Calculated properties

Within HSE06, rhombohedral In [R-3m] (remark: doubtful: it includes the strain energy of another functional's geometry) is found to have an energy relative to the I4/mmm phase of 6.13 meV/atom.

Within TPSS, trigonal BaMg2P2 [P-3m1] (remark: doubtful: it includes the strain energy of another functional's geometry) is found to have an energy relative to the I4/mmm phase of -33.85 meV/atom.